First-principles data

Within rVV10, As2Te3 [P-1] is found to have a theoretical width of the largest electronic gap close to E_F of 0.221 eV and a theoretical energy of the lowest unoccupied state relative to the highest occupied state of 0.221 eV. When As2Te3 (amorphous) is measured, the optical gap is 0.83 eV (300 K, liquid quenched).
Within r²SCAN+D3(BJ)-ATM, Ge at the P position (Ge(P)) in P2S5 (phosphorus(V) sulfide) [C2/c] (1 in 8) is found to have a net μ_spin per cell of 1 μ_B and a largest single-site spin moment (m_max) of 0.365 μ_B.
Within DFT (PBEsol), the (101) surface of Ir4CuAl5 [P4/mmm] (8.8 Å film) is found to have a surface energy σ of 2.91 J/m2.
Se at the S position (Se(S)) (site 1 of 6) in Sb2S3 (diantimony trisulfide) [P-1] (1 in 24) was studied in r²SCAN+D3(BJ), where its energy of substitution equals 0.24 eV.
The (100) surface plane of Mg2Cd3S3Se2 [Imm2] (8.3 Å film) was studied in HSE06 hybrid DFT, where its theoretical direct gap E_g,dir equals 2.781 eV.
Neutral antisite Zn on the Pt sublattice (Zn(Pt)) (site 3 of 3) in Pt5PdZn2 [Pbam] (32-atom cell, from the pure elements) was studied in SevenNet-l3i5 (machine-learned potential), where its defect formation enthalpy ΔH_f equals -0.74 eV.
Gd2Si2O7 (gadolinium disilicate) [P21/c] was studied in DSH, where its theoretical width of the largest electronic gap close to E_F equals 8.078 eV, its theoretical energy of the lowest unoccupied state relative to the highest occupied state equals 8.078 eV and its largest single-site spin moment (m_max) equals 6.979 μ_B.
V2Ni13 [P-1] was studied in PET-OMat-S (machine-learned potential) (remark: without LO-TO splitting), where its highest-frequency Γ mode without LO–TO splitting equals 282 1/cm.
Within DFT-LDA, In4GaAs4Sb [Cm] (remark: doubtful: it includes the strain energy of another functional's geometry) is found to have a ΔE_f of -0.20 eV per atom.
The (010) surface plane of Bi3AsSe2 [C2/c] (13.8 Å film) was studied in r2SCAN meta-GGA, where its surface energy σ equals 0.16 J/m2.
Within HSE06 hybrid DFT, PtPd4Se8 [R-3m] is found to have an electronic density of states near the Fermi level (within about 0.4 eV) of 0.240 states/eV per atom.
Neutral H at an interstitial site (H(i)) in NaBaGaF6 [P312] (27-atom cell) was studied in DFT-LDA, where its net μ_spin per cell equals 1 μ_B.
Within r²SCAN+D3(BJ), CaCu2O3 [Pmmn] is found to have an electronic density of states near the Fermi level (within about 0.4 eV) of 0.279 states/eV per atom.
Within r2SCAN meta-GGA, Y5AgSe4 [C2/m] is found to have a cell parameter a of 13.78 Å, a cell parameter along the b axis of 4.039 Å, a cell length c of 10.18 Å, a mass per unit volume of 5.887 g/cm³, an average nearest-neighbour interatomic distance of 2.882 Å and a β (conventional cell) of 120.1 °.
Hf2GaBi3 [P-4m2] was studied in DFT (PBEsol), where its electronic density of states near the Fermi level (within about 0.4 eV) equals 0.445 states/eV per atom.
Within TM, S at the O position (S(O)) in Ba2ScZrO6 [Fm-3m] (1 in 18) (remark: doubtful: it includes the strain energy of another functional's geometry) is found to have an energy of substitution of 3.07 eV.